Calculated properties

| compound | symmetry | case | theory | remark | result |
|---|---|---|---|---|---|
| AlTi2N | P63/mmc, hexagonal | r2SCAN structure | r2SCAN + Boltzmann transport with a constant relaxation time | this method missed its lab check on Hall coefficients for a constant mean free path | ordinary Hall coefficient for B ∥ a and ωcτ ≪ 1 at 295 K (RH < 0 for electrons) -2.29 ×10⁻¹⁰ m³/C; normal Hall coefficient at 295 K in a weak magnetic field parallel to c (negative for n-type conduction) -2.54 ×10⁻¹⁰ m³/C; direction-averaged initial slope dρ_H/dB of the ordinary Hall resistivity at 295 K (negative if electron-like) -2.37 ×10⁻¹⁰ m³/C |
| BePd3 | Cmcm, orthorhombic | r2SCAN structure, axes a < c < b | r2SCAN + spin-orbit coupling + Boltzmann transport with a constant relaxation time | the same calculation in r2SCAN missed its lab check on Hall coefficients for a constant mean free path | ordinary Hall coefficient for B ∥ a and ωcτ ≪ 1 at 295 K (RH < 0 for electrons) -1.66 ×10⁻¹⁰ m³/C; weak-field ordinary Hall coefficient at 295 K with the magnetic field along the b axis -2.28 ×10⁻¹⁰ m³/C; normal Hall coefficient at 295 K in a weak magnetic field parallel to c (negative for n-type conduction) -1.52 ×10⁻¹⁰ m³/C; direction-averaged initial slope dρ_H/dB of the ordinary Hall resistivity at 295 K (negative if electron-like) -1.82 ×10⁻¹⁰ m³/C |
| Ni3Mg2Si | R-3m, rhombohedral | r2SCAN structure | r2SCAN + Boltzmann transport with a constant relaxation time | this method missed its lab check on Hall coefficients for a constant mean free path; a component's sign depends on the scattering that is assumed; so anisotropic that a polycrystal's value can lie far from the mean | ordinary Hall coefficient for B ∥ a and ωcτ ≪ 1 at 295 K (RH < 0 for electrons) -1.19 ×10⁻¹⁰ m³/C; normal Hall coefficient at 295 K in a weak magnetic field parallel to c (negative for n-type conduction) 2.31 ×10⁻¹⁰ m³/C; direction-averaged initial slope dρ_H/dB of the ordinary Hall resistivity at 295 K (negative if electron-like) -0.028 ×10⁻¹⁰ m³/C |
| Na | Im-3m, cubic | - | PBEsol + Boltzmann transport with electron-phonon scattering | the same calculation in r2SCAN missed its lab check on Hall coefficients for a constant mean free path | ordinary Hall coefficient for ωcτ ≪ 1 at 295 K (RH < 0 for electrons) -2.27 ×10⁻¹⁰ m³/C; phonon-limited μH(295 K) 63 cm²/(V s) |
| CaCu5-type Cu5Sr | P6/mmm, hexagonal | r2SCAN structure | HSE06 + Boltzmann transport with a constant relaxation time | the same calculation in r2SCAN missed its lab check on Hall coefficients for a constant mean free path; a component's sign depends on the scattering that is assumed | ordinary Hall coefficient for B ∥ a and ωcτ ≪ 1 at 295 K (RH < 0 for electrons) 0.113 ×10⁻¹⁰ m³/C; normal Hall coefficient at 295 K in a weak magnetic field parallel to c (negative for n-type conduction) -3.06 ×10⁻¹⁰ m³/C; direction-averaged initial slope dρ_H/dB of the ordinary Hall resistivity at 295 K (negative if electron-like) -0.944 ×10⁻¹⁰ m³/C |
| Y3Cu4Ge4 | Immm | r2SCAN structure, axes a < b < c | LAK + Boltzmann transport with a constant mean free path | the same calculation in r2SCAN missed its lab check; so anisotropic that a polycrystal's value can lie far from the mean | ordinary Hall coefficient for B ∥ a and ωcτ ≪ 1 at 295 K (RH < 0 for electrons) 5.22 ×10⁻¹⁰ m³/C; weak-field ordinary Hall coefficient at 295 K with the magnetic field along the b axis 7.58 ×10⁻¹⁰ m³/C; normal Hall coefficient at 295 K in a weak magnetic field parallel to c (negative for n-type conduction) 12.2 ×10⁻¹⁰ m³/C; direction-averaged initial slope dρ_H/dB of the ordinary Hall resistivity at 295 K (negative if electron-like) 8.33 ×10⁻¹⁰ m³/C |
| PdNiP | P-62m, hexagonal | r2SCAN structure | HSE06 + Boltzmann transport with a constant mean free path | the same calculation in r2SCAN missed its lab check; a component's sign depends on the scattering that is assumed | ordinary Hall coefficient for B ∥ a and ωcτ ≪ 1 at 295 K (RH < 0 for electrons) 1.50 ×10⁻¹⁰ m³/C; normal Hall coefficient at 295 K in a weak magnetic field parallel to c (negative for n-type conduction) -1.08 ×10⁻¹⁰ m³/C; direction-averaged initial slope dρ_H/dB of the ordinary Hall resistivity at 295 K (negative if electron-like) 0.640 ×10⁻¹⁰ m³/C |
| Pd3Li2B | P4332, cubic | r2SCAN structure | r2SCAN + Boltzmann transport with a constant mean free path | this method missed its lab check | ordinary Hall coefficient for ωcτ ≪ 1 at 295 K (RH < 0 for electrons) -6.42 ×10⁻¹⁰ m³/C |
| Bi2Pt3S2 | I213, cubic | r2SCAN structure | HSE06 + Boltzmann transport with a constant mean free path | the same calculation in r2SCAN missed its lab check | ordinary Hall coefficient for ωcτ ≪ 1 at 295 K (RH < 0 for electrons) 1.29 ×10⁻¹⁰ m³/C |
| ScAuSi | P-6m2 | r2SCAN structure | PBEsol + Boltzmann transport with a constant relaxation time | the same calculation in r2SCAN missed its lab check on Hall coefficients for a constant mean free path; a component's sign depends on the scattering that is assumed | ordinary Hall coefficient for B ∥ a and ωcτ ≪ 1 at 295 K (RH < 0 for electrons) 53.5 ×10⁻¹⁰ m³/C; normal Hall coefficient at 295 K in a weak magnetic field parallel to c (negative for n-type conduction) 124 ×10⁻¹⁰ m³/C; direction-averaged initial slope dρ_H/dB of the ordinary Hall resistivity at 295 K (negative if electron-like) 76.9 ×10⁻¹⁰ m³/C |
| Ir4LaB4 | P42/n, tetragonal | r2SCAN structure | PBEsol + Boltzmann transport with a constant mean free path | the same calculation in r2SCAN missed its lab check; so anisotropic that a polycrystal's value can lie far from the mean | ordinary Hall coefficient for B ∥ a and ωcτ ≪ 1 at 295 K (RH < 0 for electrons) 3.07 ×10⁻¹⁰ m³/C; normal Hall coefficient at 295 K in a weak magnetic field parallel to c (negative for n-type conduction) -32.8 ×10⁻¹⁰ m³/C; direction-averaged initial slope dρ_H/dB of the ordinary Hall resistivity at 295 K (negative if electron-like) -8.90 ×10⁻¹⁰ m³/C |
| Bi5TiLa3 | P63/mcm, hexagonal | r2SCAN structure | HSE06 + Boltzmann transport with a constant relaxation time | the same calculation in r2SCAN missed its lab check on Hall coefficients for a constant mean free path; without dispersion, so weakly bound layers or chains may lie too far apart; the mean Hall coefficient's sign depends on the scattering that is assumed; so anisotropic that a polycrystal's value can lie far from the mean | ordinary Hall coefficient for B ∥ a and ωcτ ≪ 1 at 295 K (RH < 0 for electrons) 10.5 ×10⁻¹⁰ m³/C; normal Hall coefficient at 295 K in a weak magnetic field parallel to c (negative for n-type conduction) -5.13 ×10⁻¹⁰ m³/C; direction-averaged initial slope dρ_H/dB of the ordinary Hall resistivity at 295 K (negative if electron-like) 5.31 ×10⁻¹⁰ m³/C |
| Nb2Se | C2/m, monoclinic | r2SCAN structure, axes b < c < a | LAK + Boltzmann transport with a constant relaxation time | the same calculation in r2SCAN missed its lab check on Hall coefficients for a constant mean free path | direction-averaged initial slope dρ_H/dB of the ordinary Hall resistivity at 295 K (negative if electron-like) -6.68 ×10⁻¹⁰ m³/C |
| Ti2SnC MAX phase | P63/mmc | r2SCAN structure | r2SCAN + spin-orbit coupling + Boltzmann transport with a constant mean free path | the same calculation in r2SCAN missed its lab check; so anisotropic that a polycrystal's value can lie far from the mean | ordinary Hall coefficient for B ∥ a and ωcτ ≪ 1 at 295 K (RH < 0 for electrons) -1.72 ×10⁻¹⁰ m³/C; normal Hall coefficient at 295 K in a weak magnetic field parallel to c (negative for n-type conduction) -1.13 ×10⁻¹⁰ m³/C; direction-averaged initial slope dρ_H/dB of the ordinary Hall resistivity at 295 K (negative if electron-like) -1.52 ×10⁻¹⁰ m³/C |
| Cu2YGe2 | I4/mmm, tetragonal | r2SCAN structure | r2SCAN + spin-orbit coupling + Boltzmann transport with a constant mean free path | the same calculation in r2SCAN missed its lab check | ordinary Hall coefficient for B ∥ a and ωcτ ≪ 1 at 295 K (RH < 0 for electrons) 4.39 ×10⁻¹⁰ m³/C; normal Hall coefficient at 295 K in a weak magnetic field parallel to c (negative for n-type conduction) 1.59 ×10⁻¹⁰ m³/C; direction-averaged initial slope dρ_H/dB of the ordinary Hall resistivity at 295 K (negative if electron-like) 3.46 ×10⁻¹⁰ m³/C |
| BaSi | Cmcm, orthorhombic | r2SCAN structure, axes c < a < b | HSE06 + Boltzmann transport with a constant mean free path | the same calculation in r2SCAN missed its lab check; the mean Hall coefficient's sign depends on the scattering that is assumed; so anisotropic that a polycrystal's value can lie far from the mean | ordinary Hall coefficient for B ∥ a and ωcτ ≪ 1 at 295 K (RH < 0 for electrons) -44.3 ×10⁻¹⁰ m³/C; weak-field ordinary Hall coefficient at 295 K with the magnetic field along the b axis 67.3 ×10⁻¹⁰ m³/C; normal Hall coefficient at 295 K in a weak magnetic field parallel to c (negative for n-type conduction) -58.1 ×10⁻¹⁰ m³/C; direction-averaged initial slope dρ_H/dB of the ordinary Hall resistivity at 295 K (negative if electron-like) -11.7 ×10⁻¹⁰ m³/C |
| NbRh | P4/mmm | r2SCAN structure | LAK + Boltzmann transport with a constant relaxation time | the same calculation in r2SCAN missed its lab check on Hall coefficients for a constant mean free path; the lattice has imaginary phonons at 295 K in one or more functionals | ordinary Hall coefficient for B ∥ a and ωcτ ≪ 1 at 295 K (RH < 0 for electrons) 1.41 ×10⁻¹⁰ m³/C; normal Hall coefficient at 295 K in a weak magnetic field parallel to c (negative for n-type conduction) 0.978 ×10⁻¹⁰ m³/C; direction-averaged initial slope dρ_H/dB of the ordinary Hall resistivity at 295 K (negative if electron-like) 1.27 ×10⁻¹⁰ m³/C |
| cubic Laves phase Mo2Hf | - | r2SCAN structure | LAK + Boltzmann transport with a constant mean free path | the same calculation in r2SCAN missed its lab check | ordinary Hall coefficient for ωcτ ≪ 1 at 295 K (RH < 0 for electrons) -0.072 ×10⁻¹⁰ m³/C |
| Pt2YSi2 | I4/mmm, tetragonal | r2SCAN structure | HSE06 + Boltzmann transport with a constant mean free path | the same calculation in r2SCAN missed its lab check | ordinary Hall coefficient for B ∥ a and ωcτ ≪ 1 at 295 K (RH < 0 for electrons) 1.85 ×10⁻¹⁰ m³/C; normal Hall coefficient at 295 K in a weak magnetic field parallel to c (negative for n-type conduction) -0.497 ×10⁻¹⁰ m³/C; direction-averaged initial slope dρ_H/dB of the ordinary Hall resistivity at 295 K (negative if electron-like) 1.07 ×10⁻¹⁰ m³/C |
| PdZr2Sb3 | P-4m2, tetragonal | r2SCAN structure | HSE06 + Boltzmann transport with a constant relaxation time | the same calculation in r2SCAN missed its lab check on Hall coefficients for a constant mean free path; a component's sign depends on the scattering that is assumed; so anisotropic that a polycrystal's value can lie far from the mean | ordinary Hall coefficient for B ∥ a and ωcτ ≪ 1 at 295 K (RH < 0 for electrons) 8.22 ×10⁻¹⁰ m³/C; normal Hall coefficient at 295 K in a weak magnetic field parallel to c (negative for n-type conduction) -0.330 ×10⁻¹⁰ m³/C; direction-averaged initial slope dρ_H/dB of the ordinary Hall resistivity at 295 K (negative if electron-like) 5.37 ×10⁻¹⁰ m³/C |
| Hf2CuSi4 | Cmcm | r2SCAN structure, axes c < a < b | LAK + Boltzmann transport with a constant relaxation time | the same calculation in r2SCAN missed its lab check on Hall coefficients for a constant mean free path; a component's sign depends on the scattering that is assumed; so anisotropic that a polycrystal's value can lie far from the mean | ordinary Hall coefficient for B ∥ a and ωcτ ≪ 1 at 295 K (RH < 0 for electrons) 8.12 ×10⁻¹⁰ m³/C; weak-field ordinary Hall coefficient at 295 K with the magnetic field along the b axis -1.12 ×10⁻¹⁰ m³/C; normal Hall coefficient at 295 K in a weak magnetic field parallel to c (negative for n-type conduction) 8.54 ×10⁻¹⁰ m³/C; direction-averaged initial slope dρ_H/dB of the ordinary Hall resistivity at 295 K (negative if electron-like) 5.18 ×10⁻¹⁰ m³/C |
| Pd15P2 | R-3, rhombohedral | r2SCAN structure | PBEsol + Boltzmann transport with a constant relaxation time | the same calculation in r2SCAN missed its lab check on Hall coefficients for a constant mean free path; the mean Hall coefficient's sign depends on the scattering that is assumed | ordinary Hall coefficient for B ∥ a and ωcτ ≪ 1 at 295 K (RH < 0 for electrons) -4.96 ×10⁻¹⁰ m³/C; normal Hall coefficient at 295 K in a weak magnetic field parallel to c (negative for n-type conduction) -5.40 ×10⁻¹⁰ m³/C; direction-averaged initial slope dρ_H/dB of the ordinary Hall resistivity at 295 K (negative if electron-like) -5.11 ×10⁻¹⁰ m³/C |
| Ba2BiSb2 | Immm | r2SCAN structure, axes a < b < c | LAK + Boltzmann transport with a constant mean free path | the same calculation in r2SCAN missed its lab check; without dispersion, so weakly bound layers or chains may lie too far apart; a component's sign depends on the scattering that is assumed; so anisotropic that a polycrystal's value can lie far from the mean | ordinary Hall coefficient for B ∥ a and ωcτ ≪ 1 at 295 K (RH < 0 for electrons) 1.09 ×10⁻¹⁰ m³/C; weak-field ordinary Hall coefficient at 295 K with the magnetic field along the b axis 27.6 ×10⁻¹⁰ m³/C; normal Hall coefficient at 295 K in a weak magnetic field parallel to c (negative for n-type conduction) 8.86 ×10⁻¹⁰ m³/C; direction-averaged initial slope dρ_H/dB of the ordinary Hall resistivity at 295 K (negative if electron-like) 12.5 ×10⁻¹⁰ m³/C |
| CsCl-type CuY | - | r2SCAN structure | LAK + Boltzmann transport with a constant relaxation time | the same calculation in r2SCAN missed its lab check on Hall coefficients for a constant mean free path | ordinary Hall coefficient for ωcτ ≪ 1 at 295 K (RH < 0 for electrons) 0.776 ×10⁻¹⁰ m³/C |
| Ir3Li | Imm2, orthorhombic | r2SCAN structure, axes a < c < b | PBEsol + Boltzmann transport with a constant relaxation time | the same calculation in r2SCAN missed its lab check on Hall coefficients for a constant mean free path | ordinary Hall coefficient for B ∥ a and ωcτ ≪ 1 at 295 K (RH < 0 for electrons) 1.91 ×10⁻¹⁰ m³/C; weak-field ordinary Hall coefficient at 295 K with the magnetic field along the b axis 0.470 ×10⁻¹⁰ m³/C; normal Hall coefficient at 295 K in a weak magnetic field parallel to c (negative for n-type conduction) 2.13 ×10⁻¹⁰ m³/C; direction-averaged initial slope dρ_H/dB of the ordinary Hall resistivity at 295 K (negative if electron-like) 1.50 ×10⁻¹⁰ m³/C |
| cementite-type Pd3Si | - | r2SCAN structure, axes c < a < b | PBEsol + Boltzmann transport with a constant mean free path | the same calculation in r2SCAN missed its lab check | ordinary Hall coefficient for B ∥ a and ωcτ ≪ 1 at 295 K (RH < 0 for electrons) 9.79 ×10⁻¹⁰ m³/C; weak-field ordinary Hall coefficient at 295 K with the magnetic field along the b axis -10.5 ×10⁻¹⁰ m³/C; normal Hall coefficient at 295 K in a weak magnetic field parallel to c (negative for n-type conduction) 5.45 ×10⁻¹⁰ m³/C; direction-averaged initial slope dρ_H/dB of the ordinary Hall resistivity at 295 K (negative if electron-like) 1.59 ×10⁻¹⁰ m³/C |
| Sn3Sr5 | I4/mcm, tetragonal | r2SCAN structure | r2SCAN + Boltzmann transport with a constant relaxation time | this method missed its lab check on Hall coefficients for a constant mean free path; the structure isn't fully relaxed; its Fermi surface is small, so slight doping could change this greatly; a component's sign depends on the scattering that is assumed | ordinary Hall coefficient for B ∥ a and ωcτ ≪ 1 at 295 K (RH < 0 for electrons) -676 ×10⁻¹⁰ m³/C; normal Hall coefficient at 295 K in a weak magnetic field parallel to c (negative for n-type conduction) -424 ×10⁻¹⁰ m³/C; direction-averaged initial slope dρ_H/dB of the ordinary Hall resistivity at 295 K (negative if electron-like) -592 ×10⁻¹⁰ m³/C |
| B2 RuZr | Pm-3m, cubic | r2SCAN structure | r2SCAN + Boltzmann transport with a constant relaxation time | this method missed its lab check on Hall coefficients for a constant mean free path | ordinary Hall coefficient for ωcτ ≪ 1 at 295 K (RH < 0 for electrons) 3.42 ×10⁻¹⁰ m³/C |
| LiMgPdSn | F-43m | r2SCAN structure | LAK + Boltzmann transport with a constant relaxation time | the same calculation in r2SCAN missed its lab check on Hall coefficients for a constant mean free path | ordinary Hall coefficient for ωcτ ≪ 1 at 295 K (RH < 0 for electrons) 2.08 ×10⁻¹⁰ m³/C |
| Lu5Au2Te2 | Cmce | r2SCAN structure, axes b < c < a | r2SCAN + spin-orbit coupling + Boltzmann transport with a constant relaxation time | the same calculation in r2SCAN missed its lab check on Hall coefficients for a constant mean free path; without dispersion, so weakly bound layers or chains may lie too far apart; so anisotropic that a polycrystal's value can lie far from the mean | ordinary Hall coefficient for B ∥ a and ωcτ ≪ 1 at 295 K (RH < 0 for electrons) 2.41 ×10⁻¹⁰ m³/C; weak-field ordinary Hall coefficient at 295 K with the magnetic field along the b axis -35.4 ×10⁻¹⁰ m³/C; normal Hall coefficient at 295 K in a weak magnetic field parallel to c (negative for n-type conduction) 4.85 ×10⁻¹⁰ m³/C; direction-averaged initial slope dρ_H/dB of the ordinary Hall resistivity at 295 K (negative if electron-like) -9.40 ×10⁻¹⁰ m³/C |
| Al2Zn2La | I4/mmm, tetragonal | r2SCAN structure | r2SCAN + spin-orbit coupling + Boltzmann transport with a constant relaxation time | the same calculation in r2SCAN missed its lab check on Hall coefficients for a constant mean free path; a component's sign depends on the scattering that is assumed | ordinary Hall coefficient for B ∥ a and ωcτ ≪ 1 at 295 K (RH < 0 for electrons) 4.77 ×10⁻¹⁰ m³/C; normal Hall coefficient at 295 K in a weak magnetic field parallel to c (negative for n-type conduction) -0.078 ×10⁻¹⁰ m³/C; direction-averaged initial slope dρ_H/dB of the ordinary Hall resistivity at 295 K (negative if electron-like) 3.15 ×10⁻¹⁰ m³/C |
| Hg2K | Imma, orthorhombic | r2SCAN structure, axes a < b < c | HSE06 + Boltzmann transport with a constant mean free path | the same calculation in r2SCAN missed its lab check | ordinary Hall coefficient for B ∥ a and ωcτ ≪ 1 at 295 K (RH < 0 for electrons) -2.03 ×10⁻¹⁰ m³/C; weak-field ordinary Hall coefficient at 295 K with the magnetic field along the b axis -2.87 ×10⁻¹⁰ m³/C; normal Hall coefficient at 295 K in a weak magnetic field parallel to c (negative for n-type conduction) -1.59 ×10⁻¹⁰ m³/C; direction-averaged initial slope dρ_H/dB of the ordinary Hall resistivity at 295 K (negative if electron-like) -2.17 ×10⁻¹⁰ m³/C |